First-principles data

At the LDA level, CuSiP2 (P-4m2, tetragonal) shows a V/N of 17.0 Å3/atom.